Computed values

Q: What does ωB97M-V/SMD//B3LYP-D4 with 12 explicit outer waters give for water-solvated C₆H₉N₃O₂ (singlet, protonated at amine N and ring N; ligand, in any protonation state: L-histidinate)?
A: The mean total intrinsic atomic orbital charge on the outer waters is -0.19 e.

Task: estimate the ωB97M(2) with measured sublimation enthalpies and rev-vdW-DF2's formation energy of the solid result for the reaction MoO2Br2(g) + 3 SiH3CH3(g) → MoSi2(s) + SiBr2(g) + 2 CO(g) + 15/2 H2(g) + CH3(g) (remark: the same calculation in ωB97M-V missed its lab check).
Answer: reaction enthalpy at 298 K 4.28 eV

Task: estimate the r2SCAN result for an O atom (bonded to 4 In; 2.77 Å from the defect) at an O vacancy holding one H (charge +1; as H on metal; the missing O was bonded to 4 In; nearest metals In at 2.0 Å, In at 2.1 Å, In at 2.2 Å, In at 2.8 Å and In at 3.7 Å) in amorphous InGaZnO_x (In/Ga/Zn molar ratio 4/1/1) (remark: not checked against measurements; a learned potential made the glass; without the cell's charged background, about 0.2 eV higher per unit of positive charge; with the core hole its sign may differ).
Answer: initial-state O 1s binding-energy shift (relative to its element's mean in the defect-free film) 0.01 eV and initial-state O 1s binding-energy shift (relative to the same atom without the defect) 0.23 eV

Q: What does r²SCAN+rVV10 give for a free-standing (011) film of 8 cation layers cut from monoclinic (P21/c) Hf0.5Zr0.5O2 (Hf and Zr in alternate planes, with 3 × (O replaced by 2 F) on each face per 38 Å² cell) (remark: the same calculation in HSE06 missed its lab check; the k-mesh can miss a band edge)?
A: The ionisation energy (from the bulk band edge, face with the higher vacuum level) is 9.68 eV and the ionisation energy (from the bulk band edge, face with the lower vacuum level) is 9.61 eV.